Calculated properties

Ca1 In6 Mg1 Sc4 in C2/m
functional: DFT (PBEsol)
computed energy gap: 0.00 eV